r2SCAN gives a two-dimensional crystal of ScGeBiTe4 (remark: doubtful) an electron affinity of 4.98 eV.
r²SCAN+D3(BJ) gives a two-dimensional crystal of TiSn3Se8 an electron affinity of 5.86 eV.